Task: estimate the r2SCAN+rVV10 result for the band of the As-H stretch of AsH2 bonded to Ge (2 modes per cell) at the reacting site after the step AsH3(g) → AsH2* + H* (at two bonded surface atoms (bare Ge and bare Ge)) on Ge(110) covered with hydrogen except at the reacting site (1.4 nm² surface cell) (remark: not checked against measurements; this method's intensities are noisy on Si and Ge, and weak ones by twofold or more; the product may have lower forms).
Answer: surface-normal component of the infrared intensity per cell 2.2 km/mol

Task: estimate the r2SCAN ΔSCF on r2SCAN+rVV10 geometries result for a surface Zn atom (bonded to 3 O, and to F of the adsorbate; 1.7 Å below the adsorbate-free surface's top heavy atom) beside intact adsorbed SiF4 on InGaZnO4 (amorphous, bare surface) (0.86 nm⁻² coverage) (remark: its lab check passed, but had no case like this; one small patch, and a learned potential made the glass).
Answer: ΔBE(Zn 2p3/2) vs. the substrate peak 0.85 eV, initial-state Zn 2p3/2 chemical shift referenced to the substrate signal 0.52 eV and final-state contribution to the Zn 2p3/2 core-level shift relative to the substrate peak 0.33 eV

Q: What does HSE06//r2SCAN+rVV10 give for a rearranged form of bare monoclinic HfO2(001), after adsorbing 11.4 HBr per nm² (1.05 nm² cell) (remark: a rebuilt layer, which a real surface needn't reach)?
A: The vacuum level offset between the modified and unmodified surfaces (modified minus unmodified), referenced to the bulk-like region of the slab is 0.64 eV.

Task: estimate the r2SCAN+rVV10 result for F adsorbed on clean Mo(110), coverage 1.2 nm⁻² (0.84 nm² supercell).
Answer: avg. Bader partial charge, added F on 3 Mo -0.75 e and r(F-Mo), average bond length for added F atoms bonded to 3 Mo 2.239 Å

Task: estimate the ωB97X-D3(BJ) result for the gas-phase ligand exchange Mo(CH2CHCH2)Cp(CO)2 + AlCl3 → MoCpCl(CO)2 + Al(CH2CHCH2)Cl2.
Answer: ΔS_r(T = 298 K, P = 1 bar) 47.7 J/(mol K) and zero-point energy difference (products minus reactants) -7.0 kJ mol⁻¹

Q: What does r2SCAN+rVV10 give for the reaction O-[C4H12NSi]* + Ru(EtCp)2 → O-Ru(EtCp)* + [C4H12NSi]EtCp (Ru(EtCp)2 = bis(ethylcyclopentadienyl)ruthenium) at a full inhibitor layer of bis(dimethylamino)dimethylsilane (bound by SiMe2(NMe2)2 + H* → SiC4H12N* + C2H7N; 1.8 per nm²), less one molecule per cell, on amorphous Al2O3 surface with an OH density of 7.2 nm⁻² (surface cell area 1.11 nm²) (remark: not checked against measurements; one patch of a glass that a learned potential made; the slab has a lower form)?
A: The reaction energy to the adsorbed products, relative to the separated reactants is 3.02 eV and the ΔE_r for non-interacting reactants going to non-interacting products is 3.89 eV.

Task: estimate the PBEsol on r2SCAN+rVV10 geometries result for a freestanding (001)-oriented brookite (Pbca) TiO2 film 6 cation layers thick (2 adsorbed HF per face per 50 Å² surface unit cell, indices based on a 9.2 × 5.4 × 5.1 Å unit cell) (remark: not checked against measurements; sensitive to the arrangement of H).
Answer: magnitude of the vacuum-level step across the film 0.00 eV

Task: estimate the harmonic transition-state theory on rev-vdW-DF2 result for CH2C(O)CHC(CH)O* → CH2C(O)CHC(C)O* + H* on Ru(0001) (remark: this method missed its lab check on barriers).
Answer: 200 °C forward rate constant, log10(k/s⁻¹) 9.4, 300 °C forward rate constant, log10(k/s⁻¹) 10.1, 400 °C forward rate constant, log10(k/s⁻¹) 10.5 and log10 of the reverse rate constant in s⁻¹ at 300 °C, per site at unit coverages 7.6

Q: What does ωB97M-V//ωB97X-D3(BJ) give for gas-phase elimination of atomic oxygen from HOCO⁺ yielding C(OH)⁺ (parent molecule: hydroxyformyl radical) (remark: not checked against measurements)?
A: The ΔE_diss(0 K) is 6.51 eV.

Q: What does harmonic transition-state theory on rev-vdW-DF2 give for CO2* → CO* + O* on Ni/Si-terminated NiSi(111) (remark: this method missed its lab check on barriers)?
A: The 200 °C forward rate constant, log10(k/s⁻¹) is 7.9, the 300 °C forward rate constant, log10(k/s⁻¹) is 8.9, the 400 °C forward rate constant, log10(k/s⁻¹) is 9.6, the log10 of the reverse rate constant in s⁻¹ at 300 °C, per site at unit coverages is 2.8 and the log10 of the reactive sticking coefficient at 300 °C is -0.1.

Task: estimate the ωB97M-V//ωB97X-D3(BJ) result for the gas-phase dissociation OMCTS⁺ → C8H23O4Si4 (SMILES [CH2][Si]1(C)O[Si](C)(C)O[Si](C)(C)O[Si](C)(C)O1) + H⁺ (parent molecule: octamethylcyclotetrasiloxane) (remark: not checked against measurements).
Answer: ΔE_diss(0 K) 8.82 eV

Task: estimate the transition-state theory on RPBE//r2SCAN+rVV10 result for the reaction O-H* + GaMe3 → O-GaMe2* + CH4 (first ligand exchange) on Si(100)-(2×1), with one OH and one H on each dimer, and every OH on the same side of the row (1.18 nm² cell) (remark: r2SCAN+rVV10 missed its lab check on barriers).
Answer: log10 of the reaction rate per free site in s⁻¹ from the gas at 1 Torr and 100 °C -9.8, log10 of the reaction rate per free site in s⁻¹ from the gas at 1 Torr and 200 °C -7.7, log10 of the reaction rate per free site in s⁻¹ from the gas at 1 Torr and 300 °C -6.3 and log10 of the reaction rate per free site in s⁻¹ from the gas at 1 Torr and 400 °C -5.3